DFT results

formula  space group  theory  result
Pt6Pd5Mn  Immm  DFT (r2SCAN)  average Mn Bader charge 1.10 e; average Pd Bader charge 0.08 e; average Pt Bader charge -0.25 e
Zn6Ag6Mg  Immm  DFT (r2SCAN)  average Mg Bader charge 1.58 e; average Ag Bader charge -0.37 e; average Zn Bader charge 0.10 e
ZnBaCl4  Pbcn  r2SCAN+rVV10  average Ba Bader charge 1.64 e; average Zn Bader charge 1.19 e; average Cl Bader charge -0.71 e
Sn8PtPd2  P-1  DFT (r2SCAN)  average Pd Bader charge -0.74 e; average Pt Bader charge -1.19 e; average Sn Bader charge 0.33 e
Sc3YSe2  C2/m  DFT (r2SCAN)  average Y Bader charge 1.61 e; average Sc Bader charge 0.51 e; average Se Bader charge -1.57 e
VInSr2O6  Fm-3m  DFT (r2SCAN)  average Sr Bader charge 1.65 e; average In Bader charge 1.99 e; average V Bader charge 2.41 e; average O Bader charge -1.28 e
SnAg3Sc4  P4/mmm  DFT (r2SCAN)  average Sc Bader charge 1.51 e; average Ag Bader charge -1.48 e; average Sn Bader charge -1.62 e
IrRhMg2O6  R3  DFT (r2SCAN)  average Mg Bader charge 1.76 e; average Rh Bader charge 1.47 e; average Ir Bader charge 1.91 e; average O Bader charge -1.15 e
GaNi2Mg6  Immm  DFT (r2SCAN)  average Mg Bader charge 1.41 e; average Ni Bader charge -3.03 e; average Ga Bader charge -2.38 e
HfZn2O4  C2/m  DFT (r2SCAN)  average Zn Bader charge 1.32 e; average Hf Bader charge 2.73 e; average O Bader charge -1.34 e
FeHoO3  Pnma  r2SCAN+U  average Ho Bader charge 2.20 e; average Fe Bader charge 1.89 e; average O Bader charge -1.36 e
Sr2CeNpS6  P21/c  r2SCAN+rVV10  average Sr Bader charge 1.57 e; average Ce Bader charge 1.97 e; average Np Bader charge 2.05 e; average S Bader charge -1.19 e
Pd9VTi2  P4/mmm  DFT (r2SCAN)  average Ti Bader charge 1.59 e; average V Bader charge 1.26 e; average Pd Bader charge -0.49 e
C12H12F5NO4Ti  P-1  r2SCAN+rVV10  average N Bader charge -1.12 e; average H Bader charge 0.04 e; average Ti Bader charge 2.28 e; average C Bader charge 0.53 e; average O Bader charge -1.17 e; average F Bader charge -0.67 e
V2PdO6  C2/c  DFT (r2SCAN)  average Pd Bader charge 1.12 e; average V Bader charge 2.28 e; average O Bader charge -0.95 e
ZnPdZr  P-62m  DFT (r2SCAN)  average Zr Bader charge 1.63 e; average Pd Bader charge -1.44 e; average Zn Bader charge -0.19 e
Sn4Rh3NiLa2  P-4m2  DFT (r2SCAN)  average La Bader charge 1.60 e; average Ni Bader charge -0.44 e; average Rh Bader charge -1.10 e; average Sn Bader charge 0.13 e
cubic perovskite NpBaO3  -  r2SCAN+U  average Ba Bader charge 1.60 e; average Np Bader charge 2.46 e; average O Bader charge -1.35 e
HfY2O5  Pnma  DFT (r2SCAN)  average Y Bader charge 2.26 e; average Hf Bader charge 2.60 e; average O Bader charge -1.42 e
PtLaSi  P2_13  DFT (r2SCAN)  average La Bader charge 1.57 e; average Pt Bader charge -2.11 e; average Si Bader charge 0.54 e
Li2CsBr2Cl  Cmcm  r2SCAN+rVV10  average Cs Bader charge 0.86 e; average Li Bader charge 0.89 e; average Br Bader charge -0.86 e; average Cl Bader charge -0.91 e
Co3IrSe8  C2/m  r2SCAN+rVV10  average Co Bader charge 0.53 e; average Ir Bader charge 0.23 e; average Se Bader charge -0.23 e
V2Ti2GaS8  Imm2  DFT (r2SCAN)  average Ga Bader charge 1.33 e; average Ti Bader charge 1.81 e; average V Bader charge 1.48 e; average S Bader charge -0.99 e
Pd3NiY4  Pmm2  DFT (r2SCAN)  average Y Bader charge 1.61 e; average Ni Bader charge -1.47 e; average Pd Bader charge -1.66 e